According to r2SCAN, a neutral O interstitial in InAl5P2As4 (space group Pm) (24-atom cell) has a largest shift of a host atom of 0.406 Å. At the r2SCAN+D3(BJ) level, In₂Al₂SSe₃ (space group Pm) shows a bulk modulus of 29 GPa.